tetragonal B₂GaP₃ (I-4m2) / PBEsol / E_f -0.26 eV atom⁻¹
cubic AgNi₂Sn (Fm-3m) / PBE / density of states within about 0.2 eV of the Fermi energy 0.582 states/eV per atom / Fermi-surface average of vF 6.060 10⁵ m/s / Drude plasma energy ħω_p averaged over directions 6.401 eV / mean ρ0 × λ over crystal directions 7.695 10⁻¹⁶ Ω m²
Ni5Zn4Ga (P4/m), -2.4% uniaxial strain along [001] / PBE / volume 12.1 A^3/atom
Al5P2As2Sb (Imm2) / LDA / me* 0.34 m₀
As₃P₃Si₄Sn₂, sheet / HSE06@PBE / theoretical direct gap Eg,dir 2.349 eV
LiCuH2 (P4/mmm) / optB88-vdW / density of states within about 0.2 eV of the Fermi energy 0.059 states/eV per atom
CrNbO4 (Cmmm), spins alternating (001) planes / PBE / volume 11.0 A^3/atom
TiSiC2 (P-6m2) / rev-vdW-DF2 / density of states within about 0.2 eV of the Fermi energy 0.108 states/eV per atom / arithmetic mean of the Voigt and Reuss shear moduli 52.45 GPa / VRH Young's modulus 142.1 GPa / elastic tensor component C11 341.8 GPa / elastic tensor component C12 300.4 GPa / elastic tensor component C13 52.07 GPa
rhombohedral CsGa₇ (R-3m), uniaxial strain ε = -3% along [1-100] / PET-OMAD-S (machine-learned potential) / strain energy Es 4.117 meV/atom / uniaxial stress (+ tensile, − compressive) -1.931 GPa
tetragonal C₂SiSn (P-4m2) / PBE / density 5.382 g cm⁻³ / average nearest-neighbor distance ⟨dNN⟩ 1.996 Å / a-axis lattice constant 3.327 Å / c-axis length 4.762 Å / Sn-site bond length averaged over the 4 nearest neighbours 2.163 Å
CoAu2F8 (P21/c) / PBE+U / maximum spin magnetic moment on a single atom 2.790 μB
CdI2-type platinum diselenide, uniaxial strain ε = -2% along [1-100] / optB88-vdW (remark: doubtful: it relaxed to a cell whose proportions differ from the given one's by over 8%) / density of states within about 0.2 eV of the Fermi energy 0.161 states/eV per atom / strain energy Es 3.055 meV/atom / uniaxial stress (+ tensile, − compressive) -2.273 GPa